DFT results

At the r2SCAN+rVV10 level, NaMg3InTe5 (P21) shows a net magnetization of 0.00 μ_B/atom.
According to r2SCAN+rVV10, orthorhombic BiAgSCl₂ (Cmcm) has a net magnetization of 0.00 μ_B/atom.
According to r2SCAN+D4, monoclinic W₃Te₂SeS₃ (Cm) has an E_exfol of 23.1 meV/Å^2.
According to G₀W₀@HSE06, LuCuSe2 (P21/c) (start: HSE06) has a min. Eg^dir (G0W0, HSE06 start) of 2.04 eV and a G0W0 offset of the lowest direct gap above the band gap (HSE06 starting point) of 0.00 eV.